DFT results

## monoclinic Cu$_{4}$ClI$_{3}$ (Cm, no. 8), at a pressure of 2 GPa
DFT (PBEsol) results
first-shell Cl bond distance (max.): 2.367 angstrom
ΔV/V$_{0}$: -3.665 %

## orthorhombic SiAsCl (Ima2, no. 46), at a pressure of 1 GPa
PBE+D3(BJ) results
first-shell Cl bond distance (max.): 2.348 angstrom
ΔV/V$_{0}$: -6.873 %

## orthorhombic Sc$_{2}$PBr$_{2}$Cl (Pmmm, no. 47), -1% biaxial strain parallel to (010)
DFT (PBE) results
first-shell Cl bond distance (max.): 2.564 angstrom
relative change in the (010) interplanar spacing: 0.276 %